DFT results

Compound & Symmetry & System & Theory & Remark & Result \\
\hline
monoclinic zirconium oxide & - & germanium-for-zirconium substitution paired with a lanthanum-for-zirconium substitution (Ge$_\text{Zr}$–La$_\text{Zr}$), charge 0, spin 1/2, about C1 symmetry, nucleus: O with 3 Zr at 2.05 to 2.17 Å, 2.7 Å from the atom with the most spin & r2SCAN on HSE06 geometries & a lower, rearranged state exists; in a test radical the isotropic part was over 25% off the all-electron value & isotropic ¹⁷O hyperfine constant A$_{iso}$ -4.23 MHz; anisotropic part b of the ¹⁷O hyperfine interaction (A∥ = a$_{iso}$ + 2b) -4.01 MHz \\
rutile titania & P4$_{2}$/mnm, #136 & gallium-for-titanium substitution paired with a vacant oxygen site (Ga$_\text{Ti}$–Va$_\text{O}$), charge +2, spin 1/2, about C1 symmetry, nucleus: O with 1 Ga at 2.02 Å and 2 Ti at 2.14 to 2.18 Å, with the most spin & HSE06 & - & isotropic ¹⁷O hyperfine constant A$_{iso}$ -54.0 MHz; anisotropic part b of the ¹⁷O hyperfine interaction (A∥ = a$_{iso}$ + 2b) -132 MHz; eQV_zz/h at the ¹⁷O nucleus -13.8 MHz; EFG asymmetry parameter η 0.21; Voronoi atomic spin population ρ 0.898 electrons; atomic s spin population ρ$_{s}$ (PAW sphere) 0.013 electrons \\
hafnium zirconate (HfZrO$_{4}$) & Pc, #7 & tantalum-for-hafnium substitution paired with a vacant oxygen site (Ta$_\text{Hf}$–Va$_\text{O}$), polar orthorhombic phase, Hf and Zr in alternate (001) planes, charge 0, spin 1/2, on the O site with 2 Hf and 2 Zr at a mean 2.19 Å, about C1 symmetry, nucleus: O with 2 Zr at 2.02 to 2.18 Å and 1 Hf at 2.08 Å, 3.5 Å from the atom with the most spin & HSE06 & - & isotropic ¹⁷O hyperfine constant A$_{iso}$ -12.0 MHz; anisotropic part b of the ¹⁷O hyperfine interaction (A∥ = a$_{iso}$ + 2b) -2.56 MHz; eQV_zz/h at the ¹⁷O nucleus 1.73 MHz; EFG asymmetry parameter η 0.60; Voronoi atomic spin population ρ 0.033 electrons; atomic s spin population ρ$_{s}$ (PAW sphere) 0.001 electrons \\
cubic yttrium(III) oxide & Ia$\bar{3}$, #206 & cobalt-for-yttrium substitution (Co$_\text{Y}$), charge -2, spin 1, on the Y site with 6 O at a mean 2.28 Å, about C1 symmetry, nucleus: O with 3 Y at 2.16 to 2.23 Å, 2.86 Å from the atom with the most spin & DD-PBE0 on HSE06 geometries & - & isotropic ¹⁷O hyperfine constant A$_{iso}$ -3.60 MHz; anisotropic part b of the ¹⁷O hyperfine interaction (A∥ = a$_{iso}$ + 2b) -1.56 MHz; eQV_zz/h at the ¹⁷O nucleus -0.78 MHz; Voronoi atomic spin population ρ 0.013 electrons \\
alpha-quartz SiO2 & P3221 & S on O's site next to Zr on Si's site, charge -1, spin 1/2, about C1 symmetry, nucleus: O with 1 Si at 1.58 Å and 1 Zr at 1.99 Å, 1.99 Å from the atom with the most spin & DD-PBE0 on HSE06 geometries & - & isotropic ¹⁷O hyperfine constant A$_{iso}$ 2.39 MHz; anisotropic part b of the ¹⁷O hyperfine interaction (A∥ = a$_{iso}$ + 2b) -3.51 MHz; eQV_zz/h at the ¹⁷O nucleus -2.54 MHz; Voronoi atomic spin population ρ 0.047 electrons \\
polar orthorhombic hafnium dioxide & Pca2$_{1}$, #29 & carbon-for-oxygen substitution paired with a lanthanum-for-hafnium substitution (C$_\text{O}$–La$_\text{Hf}$), charge 0, spin 1/2, on the O site with 4 Hf at a mean 2.18 Å, about C1 symmetry, nucleus: O with 1 C at 1.41 Å and 3 Hf at 2.27 to 2.32 Å, 1.41 Å from the atom with the most spin & PBEsol on HSE06 geometries & the electron may be partly the host's own & isotropic ¹⁷O hyperfine constant A$_{iso}$ -5.37 MHz; anisotropic part b of the ¹⁷O hyperfine interaction (A∥ = a$_{iso}$ + 2b) -21.8 MHz; eQV_zz/h at the ¹⁷O nucleus -6.74 MHz; Voronoi atomic spin population ρ 0.135 electrons \\
alpha-aluminium oxide & R$\bar{3}$c, #167 & gallium-for-aluminum substitution paired with a vacant aluminum site (Ga$_\text{Al}$–Va$_\text{Al}$), charge 0, spin 3/2, about C1 symmetry, nucleus: O with 3 Al at 1.87 to 1.94 Å, 3.23 Å from the atom with the most spin & PBEsol on HSE06 geometries & a state with opposed spins is lower; the ground state is unsure & isotropic ¹⁷O hyperfine constant A$_{iso}$ -8.79 MHz; anisotropic part b of the ¹⁷O hyperfine interaction (A∥ = a$_{iso}$ + 2b) -30.4 MHz; eQV_zz/h at the ¹⁷O nucleus -8.78 MHz; Voronoi atomic spin population ρ 0.595 electrons \\
β-gallia & - & magnesium-for-gallium substitution paired with a sulfur-for-oxygen substitution (Mg$_\text{Ga}$–S$_\text{O}$), charge 0, spin 1/2, on the O site with 3 Ga at a mean 1.91 Å and the Ga site with 6 O at a mean 2.00 Å, about C1 symmetry, nucleus: O with 3 Ga at 1.88 to 2.04 Å, 2.49 Å from the atom with the most spin & r2SCAN on HSE06 geometries & this charge is never the stable one; in a test radical the isotropic part was over 25% off the all-electron value & isotropic ¹⁷O hyperfine constant A$_{iso}$ -96.6 MHz; anisotropic part b of the ¹⁷O hyperfine interaction (A∥ = a$_{iso}$ + 2b) -43.8 MHz \\
zircon-type hafnium orthosilicate & - & aluminum-for-silicon substitution paired with a silicon-on-hafnium antisite (Al$_\text{Si}$–Si$_\text{Hf}$), charge 0, spin 1/2, about C1 symmetry, nucleus: O with 1 Si at 1.64 Å and 1 Hf at 2.12 Å, 2.18 Å from the atom with the most spin & r2SCAN on HSE06 geometries & a lower, rearranged state exists; in a test radical the isotropic part was over 25% off the all-electron value & isotropic ¹⁷O hyperfine constant A$_{iso}$ -105 MHz; anisotropic part b of the ¹⁷O hyperfine interaction (A∥ = a$_{iso}$ + 2b) -70.5 MHz \\
rock-salt magnesia & - & boron-for-magnesium substitution paired with a vacant oxygen site (B$_\text{Mg}$–Va$_\text{O}$), charge +2, spin 1/2, about Cs symmetry, nucleus: O with 6 Mg at 2.08 to 2.13 Å, 3.67 Å from the atom with the most spin & r2SCAN on HSE06 geometries & in a test radical the isotropic part was over 25% off the all-electron value & isotropic ¹⁷O hyperfine constant A$_{iso}$ -15.2 MHz; anisotropic part b of the ¹⁷O hyperfine interaction (A∥ = a$_{iso}$ + 2b) -2.93 MHz \\
hexagonal germanium oxide & - & yttrium-for-germanium substitution paired with an yttrium-for-germanium substitution (Y$_\text{Ge}$–Y$_\text{Ge}$), charge -1, spin 1/2, about C1 symmetry, nucleus: O with 2 Ge at 1.73 to 1.80 Å, 2.53 Å from the atom with the most spin & r2SCAN on HSE06 geometries & this charge is never the stable one; in a test radical the isotropic part was over 25% off the all-electron value & isotropic ¹⁷O hyperfine constant A$_{iso}$ 2.00 MHz; anisotropic part b of the ¹⁷O hyperfine interaction (A∥ = a$_{iso}$ + 2b) -10.3 MHz \\
hexagonal lanthanum(III) oxide & - & cobalt-for-lanthanum substitution (Co$_\text{La}$), charge +3, spin 5/2, about Cs symmetry, nucleus: O with 1 Co at 1.79 Å and 3 La at 2.65 to 3.21 Å, 1.79 Å from the atom with the most spin & HSE06 & a lower, rearranged state exists & isotropic ¹⁷O hyperfine constant A$_{iso}$ -14.0 MHz; anisotropic part b of the ¹⁷O hyperfine interaction (A∥ = a$_{iso}$ + 2b) 2.30 MHz; eQV_zz/h at the ¹⁷O nucleus 1.89 MHz; EFG asymmetry parameter η 0.26; Voronoi atomic spin population ρ 0.464 electrons; atomic s spin population ρ$_{s}$ (PAW sphere) 0.011 electrons \\